DFT results

According to r²SCAN, AuCu4MgZn3 (space group Fmm2) has a Mg–neighbour distance averaged over the 12 closest atoms of 2.719 angstrom.